Calculated properties

crystal; space group; theory; remark; formation enthalpy [eV atom⁻¹]
Nb2Ta3Si3C2; #44; LDA; doubtful: it includes the strain energy of another functional's geometry; -0.20